Relaxed structures from a DFT study of a free-standing 0.78 nm diameter [110] nanowire of TaN (Fm-3m); 14 atoms per repeat

They can include metastable forms, forms that only their symmetry keeps from distorting, and reference structures, such as a clean host or a free molecule. Many lattices were held, and may come from another functional.

A wire (7 N and 7 Ta atoms), relaxed in PBEsol:
14
Lattice="3.111 0 0 0 18.8 0 0 -9.4 16.2813" pbc="T F F"
N 0 4.462 4.755
Ta 0 6.177 5.681
Ta 1.556 3.641 5.906
N 0 2.324 6.767
N 1.556 5.372 6.989
N 0 7.895 7.17
Ta 1.556 7.105 8.039
Ta 1.556 2.042 8.169
Ta 0 4.475 8.26
N 1.556 3.56 9.512
N 0 6.288 9.522
Ta 0 2.76 10.71
Ta 1.556 5.18 10.709
N 0 4.518 11.781

A wire (7 N and 7 Ta atoms), relaxed in r2SCAN:
14
Lattice="3.111 0 0 0 18.8 0 0 -9.4 16.2813" pbc="T F F"
N 3.111 4.471 4.759
Ta 0 6.198 5.604
Ta 1.555 3.622 5.92
N 0 2.289 6.753
N 1.555 5.403 6.976
N 3.111 7.919 7.186
Ta 1.555 7.126 8.036
Ta 1.556 2.034 8.174
Ta 0 4.456 8.247
N 1.556 3.575 9.523
N 0 6.283 9.519
Ta 0 2.723 10.732
Ta 1.556 5.172 10.743
N 0.001 4.527 11.797

A wire (7 N and 7 Ta atoms, net moment 1.8 μB), relaxed in r2SCAN:
14
Lattice="3.111 0 0 0 18.8 0 0 -9.4 16.2813" pbc="T F F"
N 3.11 4.477 4.783
Ta 3.111 6.254 5.584
Ta 1.555 3.642 5.918
N 0 2.309 6.758
N 1.555 5.379 6.992
N 3.11 7.915 7.173
Ta 1.554 7.116 8.017
Ta 1.556 2.023 8.182
Ta 0 4.411 8.255
N 1.556 3.563 9.523
N 0.001 6.271 9.509
Ta 0.001 2.722 10.739
Ta 1.557 5.167 10.731
N 0.001 4.55 11.803
